Simulation summary

We ran r2SCAN+rVV10 on a bilayer of PtSSe (Se-Pt-S from the bottom) on H-MoTe2 with its upper layer shifted 1/6 of the cell's long diagonal from AbA AcB stacking (in-plane positions lettered from the bottom up, anions as capitals, layers strained to match, AbA BaC corresponds to 1/3) (remark: not checked against measurements) and found that its ΔE_tot w.r.t. AbA BaC stacking is 53.78 meV per unit cell, its interlayer distance between facing atomic planes is 3.750 Å and its electrostatic potential step Δφ across the slab (vacuum above minus below) is -809.1 mV.